DFT results

We ran r2SCAN+D4 on HgMg3Te4 in Amm2 (+2% uniaxial strain along [001]) (remark: without LO-TO splitting) and found that its highest phonon wavenumber at q = 0 (without LO–TO splitting) is 284 cm-1.

We ran r2SCAN on InGaPSb in R3m (+1.2% uniaxial strain along [0001]) (remark: without LO-TO splitting) and found that its highest phonon wavenumber at q = 0 (without LO–TO splitting) is 314 cm-1.

We ran PET-OMat-S (machine-learned potential) on CoRhBaAs2 in I-4m2, no. 119 (remark: without LO-TO splitting) and found that its highest phonon wavenumber at q = 0 (without LO–TO splitting) is 257 cm-1.

We ran PET-MAD-S 1.6 (machine-learned potential) on Hf2CN4 in P-3m1, no. 164 (remark: without LO-TO splitting) and found that its highest phonon wavenumber at q = 0 (without LO–TO splitting) is 2084 cm-1.

When NbHfAsP in P-6m2, no. 187 is calculated with PBEsol (remark: without LO-TO splitting), the highest phonon wavenumber at q = 0 (without LO–TO splitting) is 413 cm-1.

When Pd5Pt3 in R-3m, no. 166 is calculated with EAM (force field) (remark: without LO-TO splitting), the highest phonon wavenumber at q = 0 (without LO–TO splitting) is 229 cm-1.

We ran MACE-MPA-0 (machine-learned potential) on In3NAsSb in P3m1, no. 156 (remark: without LO-TO splitting) and found that its highest phonon wavenumber at q = 0 (without LO–TO splitting) is 478 cm-1.

When GaNiO3 in P6_3/mmc, no. 194 (under biaxial strain of +1% in the (11-20) plane, other dimensions fixed) is calculated with SevenNet-0 (machine-learned potential) (remark: without LO-TO splitting), the highest phonon wavenumber at q = 0 (without LO–TO splitting) is 570 cm-1.

When HfW2O8 in P-3m1 (+1.6% biaxial strain in the (0001) plane, other dimensions held) is calculated with HSE06+D3 (remark: without LO-TO splitting), the highest phonon wavenumber at q = 0 (without LO–TO splitting) is 1064 cm-1.

We ran PBEsol on ZrCoNiSi2 in I-4m2 (-2% uniaxial strain along [001]) (remark: without LO-TO splitting) and found that its highest phonon wavenumber at q = 0 (without LO–TO splitting) is 517 cm-1.

When HgRh2Nb in I4/mmm, no. 139 (under biaxial strain of -1% in the (001) plane) is calculated with r2SCAN (remark: without LO-TO splitting), the highest phonon wavenumber at q = 0 (without LO–TO splitting) is 192 cm-1.

We ran PBEsol on CsZn4BiAs2 in P4/mmm (+1% uniaxial strain along [001]) (remark: without LO-TO splitting) and found that its highest phonon wavenumber at q = 0 (without LO–TO splitting) is 209 cm-1.

When GaCu2BS4 in I-4, no. 82 is calculated with PBEsol (remark: without LO-TO splitting), the highest phonon wavenumber at q = 0 (without LO–TO splitting) is 611 cm-1.

When PdCu2Cr in P4/mmm, no. 123 is calculated with PBEsol (remark: without LO-TO splitting), the highest phonon wavenumber at q = 0 (without LO–TO splitting) is 257 cm-1.

We ran PBEsol on Al3As2Sb in Imm2 (remark: without LO-TO splitting) and found that its highest phonon wavenumber at q = 0 (without LO–TO splitting) is 350 cm-1.

We ran PBEsol on Cu4YCa in F-43m, no. 216 (remark: without LO-TO splitting) and found that its highest phonon wavenumber at q = 0 (without LO–TO splitting) is 216 cm-1.